DFT results

formula, symmetry, functional, net spin moment [μB/atom]
Al₄Cu₉, P4̄3m, DFT-r2SCAN, 0.00